Simulation summary

Within ωB97M-V/C-PCM//B3LYP-D4, the aqueous cleavage of the Si-Si bond of Si(OH)3-SiH3 (a cluster model of silicon) by HF2⁻ (6 further explicit waters, etchant at 1 mol/L, associative path) (remark: this method missed its lab check; the change with temperature is unreliable) is found to have a log10 of the Eyring rate per bond in s⁻¹ (80 °C, 1 mol/L of etchant) of 1.7.
Within LC-ωPBE-D3(BJ)/SMD//B3LYP-D4, the aqueous oxidation of the Si-Si bond of SiF-Si across the dimer of a nine-atom cage cut from Si(100) and capped with H (a cluster model of silicon) by HO2⁻ (3 further explicit waters, etchant at 1 mol/L, multistep oxidation) (remark: this method missed its lab check; the change with temperature is unreliable) is found to have a log10 of the Eyring rate per bond in s⁻¹ (80 °C, 1 mol/L of etchant) of 2.5.
Within r2SCAN-D4/SMD//B3LYP-D4, Ge–O bond cleavage in Ge(OH)2F-OGe(OH)3 (a cluster model of GeO2) by H2O2 in aqueous solution with the reagent's O–O bond left intact (3 further explicit waters, etchant at 1 mol/L, associative path) (remark: this method missed its lab check; the change with temperature is unreliable) is found to have a log10 of the Eyring rate per bond in s⁻¹ (80 °C, 1 mol/L of etchant) of 7.0.
Within LC-ωPBE-D3(BJ)/SMD//B3LYP-D4, the silicon nitride wet-etch step in which H2O cleaves the Si-N bond of the model cluster Si(NH2)(OH)2-NHSiH3 in aqueous solution (3 further explicit waters, in pure water, associative path) (remark: this method missed its lab check; the change with temperature is unreliable; ωB97M-V's Si-N barriers are far below those from measured etch rates) is found to have a log10 of the Eyring rate per bond in s⁻¹ (80 °C, in pure water) of 4.9 and a log10 of the Eyring rate per bond in s⁻¹ (160 °C, in pure water) of 4.9.
Within ωB97M-V/C-PCM//B3LYP-D4, the aqueous cleavage of the Si-N bond of Si(OH)-NH at a corner of the cage Si4(NH)6, whose other corners bear H (a cluster model of silicon nitride) by water (3 further explicit waters, in pure water, direct path with no adduct) (remark: this method missed its lab check; the change with temperature is unreliable; ωB97M-V's Si-N barriers are far below those from measured etch rates) is found to have a log10 of the Eyring rate per bond in s⁻¹ (80 °C, in pure water) of 1.8 and a log10 of the Eyring rate per bond in s⁻¹ (160 °C, in pure water) of 2.2.
the oxidation of the Ga–As bond in the GaAs cluster model GaCl2(H2O)-AsH2 by H2O2 in aqueous solution (3 further explicit waters, etchant at 1 mol/L, multistep oxidation) was studied in PBE0-D3(BJ)/SMD//B3LYP-D4 (remark: this method missed its lab check; the change with temperature is unreliable; B3LYP-D4 and ωB97M-V disagree, so the saddle may be misplaced; the metal has fewer neighbors than in many solids, so may react far more easily than its film; the metal may hold too few waters; ωB97M-V's barriers on metals are below measured ones), where its log10 of the Eyring rate per bond in s⁻¹ (80 °C, 1 mol/L of etchant) equals 0.0.
the reaction in which the HF2⁻ anion in water splits the Si–N bond of Si(OH)-NH at one vertex of a Si4(NH)6 cage mimicking silicon nitride (all other vertices bearing H) (3 further explicit waters, etchant at 1 mol/L, direct path with no adduct) was studied in PBE0-D3(BJ)/SMD//B3LYP-D4 (remark: this method missed its lab check; the change with temperature is unreliable; ωB97M-V's Si-N barriers are far below those from measured etch rates), where its log10 of the Eyring rate per bond in s⁻¹ (80 °C, 1 mol/L of etchant) equals 5.9.
Within r2SCAN-D4/SMD//B3LYP-D4, H3PO4-mediated Si–N bond cleavage in the Si(NH2)2F-NHSiH3 cluster model of SiN_x in water (1 further explicit water, etchant at 1 mol/L, associative path) (remark: this method missed its lab check; the change with temperature is unreliable; probably overstates the barrier, as another protonated group would leave first; ωB97M-V's Si-N barriers are far below those from measured etch rates) is found to have a log10 of the Eyring rate per bond in s⁻¹ (80 °C, 1 mol/L of etchant) of 8.1 and a log10 of the Eyring rate per bond in s⁻¹ (160 °C, 1 mol/L of etchant) of 8.9.
the aqueous cleavage of the Si-N bond of Si(NHSiH3)2(OH)-NHSiH3 (a cluster model of silicon nitride) by HCl (3 further explicit waters, etchant at 1 mol/L, its parts already together, associative path) was studied in ωB97M-V/C-PCM//B3LYP-D4 (remark: this method missed its lab check; the change with temperature is unreliable; ωB97M-V's Si-N barriers are far below those from measured etch rates), where its log10 of the Eyring rate per bond in s⁻¹ (80 °C, 1 mol/L of preassociated etchant) equals 5.4.
the wet-etch step in which HF in water breaks the Ti-O bond of the TiO2 cluster model TiF3-OTi(OH)3 (3 further explicit waters, etchant at 1 mol/L, a path on which the metal first binds the new group) was studied in LC-ωPBE-D3(BJ)/SMD//B3LYP-D4 (remark: this method missed its lab check; the change with temperature is unreliable; rough, as its top isn't a saddle; the metal has fewer neighbors than in many solids, so may react far more easily than its film; the metal may hold too few waters; ωB97M-V's barriers on metals are below measured ones; forms with a further bridge, which can be much lower, were left out), where its log10 of the Eyring rate per bond in s⁻¹ (80 °C, 1 mol/L of etchant) equals 6.8.
Within ωB97M-V/C-PCM//B3LYP-D4, the aqueous cleavage of the Si-O bond of Si(C2H5)(OH)2-OSiH3 (a cluster model of a low-k film or a silane's monolayer) by F⁻ (3 further explicit waters, etchant at 1 mol/L, associative path) (remark: this method missed its lab check; the change with temperature is unreliable) is found to have a log10 of the Eyring rate per bond in s⁻¹ (80 °C, 1 mol/L of etchant) of 1.5.
Within r2SCAN-D4/SMD//B3LYP-D4, Ge–O bond scission by HF in water for GeH(GeH3)2–OH (a cluster model of Ge) (3 further explicit waters, etchant at 1 mol/L, associative path) (remark: this method missed its lab check; the change with temperature is unreliable) is found to have a log10 of the Eyring rate per bond in s⁻¹ (80 °C, 1 mol/L of etchant) of 3.2.
Within LC-ωPBE-D3(BJ)/SMD//B3LYP-D4, the aqueous cleavage of the Si-O bond of Si(OH)2F-OSiH3 (a cluster model of SiO2) by two HF (3 further explicit waters, etchant at 1 mol/L, its parts already together, associative path) (remark: this method missed its lab check; the change with temperature is unreliable) is found to have a log10 of the Eyring rate per bond in s⁻¹ (80 °C, 1 mol/L of preassociated etchant) of 3.4.
Within PBE0-D3(BJ)/SMD//B3LYP-D4, rupture of the silicon–oxygen bond of the low-k organosilicate model compound Si(CH3)(OH)2-OSiH3 by the NH2O⁻ anion in an aqueous medium (3 further explicit waters, etchant at 1 mol/L, associative path) (remark: this method missed its lab check; the change with temperature is unreliable) is found to have a log10 of the Eyring rate per bond in s⁻¹ (80 °C, 1 mol/L of etchant) of 3.0.
the aqueous cleavage of the Si-C bond of Si(OSiH3)(OH)2-CH3 (a cluster model of a low-k organosilicate) by OH⁻ (3 further explicit waters, etchant at 1 mol/L, associative path) was studied in ωB97M-V/C-PCM//B3LYP-D4 (remark: this method missed its lab check; the change with temperature is unreliable; B3LYP-D4 and ωB97M-V disagree, so the saddle may be misplaced), where its log10 of the Eyring rate per bond in s⁻¹ (80 °C, 1 mol/L of etchant) equals -6.3.
Within r2SCAN-D4/SMD//B3LYP-D4, the aqueous cleavage of the B-N bond of B(OH)2-NHB(NH2)2 (a cluster model of boron nitride) by HF with H3O⁺ (3 further explicit waters, etchant at 1 mol/L, its parts already together, associative path) (remark: this method missed its lab check; the change with temperature is unreliable) is found to have a log10 of the Eyring rate per bond in s⁻¹ (80 °C, 1 mol/L of preassociated etchant) of 7.1.
Ge-Ge scission by H2O(l) (Ge model cluster: GeH(OH)2-GeH3) (3 further explicit waters, in pure water, direct path with no adduct) was studied in PBE0-D3(BJ)/SMD//B3LYP-D4 (remark: this method missed its lab check; the change with temperature is unreliable; ωB97M-V's barriers for Ge and SiGe are far above those from measured etch rates), where its log10 of the Eyring rate per bond in s⁻¹ (80 °C, in pure water) equals -9.2 and its log10 of the Eyring rate per bond in s⁻¹ (160 °C, in pure water) equals -6.8.
Within PBE0-D3(BJ)/SMD//B3LYP-D4, the aqueous oxidation of the Si-Si bond of Si(OH)-Si under the dimer of a nine-atom cage cut from Si(100) and capped with H (a cluster model of silicon) by peracetic acid (3 further explicit waters, etchant at 1 mol/L, multistep oxidation) (remark: this method missed its lab check; the change with temperature is unreliable) is found to have a log10 of the Eyring rate per bond in s⁻¹ (80 °C, 1 mol/L of etchant) of 0.4.
the aqueous cleavage of the Si-H bond of SiH(SiH3)2-H (a cluster model of silicon) by water (2 further explicit waters, in pure water, direct path with no adduct) was studied in ωB97M-V/C-PCM//B3LYP-D4 (remark: this method missed its lab check; the change with temperature is unreliable), where its log10 of the Eyring rate per bond in s⁻¹ (80 °C, in pure water) equals -11.0 and its log10 of the Eyring rate per bond in s⁻¹ (160 °C, in pure water) equals -8.3.
the aqueous cleavage of the Si-N bond of Si(CH3)3-NHSiH3 (a cluster model of SiCN) by HF2⁻ (3 further explicit waters, etchant at 1 mol/L, associative path) was studied in LC-ωPBE-D3(BJ)/SMD//B3LYP-D4 (remark: this method missed its lab check; the change with temperature is unreliable; ωB97M-V's Si-N barriers are far below those from measured etch rates), where its log10 of the Eyring rate per bond in s⁻¹ (80 °C, 1 mol/L of etchant) equals -0.3.
the aqueous cleavage of the Si-Si bond of Si(SiH3)(OH)2-SiH3 (a cluster model of silicon) by HF with HCl (3 further explicit waters, etchant at 1 mol/L, its parts already together, associative path) was studied in ωB97M-V/C-PCM//B3LYP-D4 (remark: this method missed its lab check; the change with temperature is unreliable), where its log10 of the Eyring rate per bond in s⁻¹ (80 °C, 1 mol/L of preassociated etchant) equals -3.8.
Within PBE0-D3(BJ)/SMD//B3LYP-D4, the wet-etch step in which HCl in water breaks the In-As bond of the InAs cluster model In(OH)2(H2O)-AsH2 (3 further explicit waters, etchant at 1 mol/L, its parts already together, a path on which the metal first binds the new group) (remark: this method missed its lab check; the change with temperature is unreliable; the metal has fewer neighbors than in many solids, so may react far more easily than its film; the metal may hold too few waters; ωB97M-V's barriers on metals are below measured ones) is found to have a log10 of the Eyring rate per bond in s⁻¹ (80 °C, 1 mol/L of preassociated etchant) of -1.1.
the aqueous cleavage of the Ge-Ge bond of GeH2(GeH3)-GeH3 (a cluster model of germanium) by F⁻ (3 further explicit waters, etchant at 1 mol/L, direct path with no adduct) was studied in r2SCAN-D4/SMD//B3LYP-D4 (remark: this method missed its lab check; the change with temperature is unreliable; ωB97M-V's barriers for Ge and SiGe are far above those from measured etch rates), where its log10 of the Eyring rate per bond in s⁻¹ (80 °C, 1 mol/L of etchant) equals -10.5.
the aqueous cleavage of the Si-O bond of Si(CH3)(OH)2-OSiH3 (a cluster model of a low-k organosilicate) by water (3 further explicit waters, in pure water, associative path) was studied in ωB97M-V/C-PCM//B3LYP-D4 (remark: this method missed its lab check; the change with temperature is unreliable), where its log10 of the Eyring rate per bond in s⁻¹ (80 °C, in pure water) equals -5.5 and its log10 of the Eyring rate per bond in s⁻¹ (160 °C, in pure water) equals -3.9.